First-principles data

r2SCAN meta-GGA predicts that CsKLiGaF6 (space group P42/mmc) has a volume of 14.1 Å³/atom.
r²SCAN+rVV10 predicts that Pt3Au4Sn7 (space group R-3m) has a volume of 21.5 Å³/atom.